First-principles data

[r²SCAN] orthorhombic NiCr2O4 (Imma): formation energy = -2.05 eV/atom [measured: NiCr2O4 (phase not stated): formation enthalpy = -1374.1 kJ/mol (298 K)]
[r²SCAN+U] Li4FeCr3O8 (P-4m2): formation energy = -2.27 eV/atom
[r²SCAN] monoclinic MnBO3 (C2/c): formation energy = -2.32 eV/atom
[r²SCAN+U] trigonal KFeMo2O8 (P-3m1): formation energy = -1.98 eV/atom
[GGA-PBE] TaRu3Si (Cmcm): formation energy = -0.29 eV/atom
[r²SCAN+rVV10] monoclinic AgSnCl7 (C2/m): formation energy = -0.82 eV/atom
[r²SCAN] rhombohedral Re4As6S3 (R3m): formation energy = -0.35 eV/atom
[r²SCAN] tetragonal Li2CaF4 (P4/nmm): formation energy = -3.58 eV/atom
[r²SCAN] trigonal Tl4MnS3 (P3m1): formation energy = -0.58 eV/atom
[HSE] monoclinic NaMnF4 (C2/c): formation energy = -2.82 eV/atom
[r²SCAN] monoclinic Cs3LaF6 (P2_1/c): formation energy = -3.52 eV/atom
[GGA-PBE] hexagonal GdPa2Sb3 (P6_3/mmc): formation energy = -0.63 eV/atom